Cu4Pd5Ti (P4/mmm, no. 123) was studied in r²SCAN, where its field gradient Vzz (Ti) equals 2.01 ×10²¹ V/m², its field gradient's asymmetry (Ti) equals 0.00, its quadrupole coupling size (Ti) equals 12.0 MHz and its highest NQR line (Ti) equals 2.57 MHz.

Rb2CuTaSe4 (Fddd) was studied in r²SCAN+rVV10, where its bulk over shear modulus equals 2.27, its longitudinal sound speed equals 2.61 km/s, its transverse sound speed equals 1.37 km/s, its mean sound speed equals 1.54 km/s, its Debye temperature equals 147 K and its minimum lattice thermal conductivity equals 0.31 W/(m K).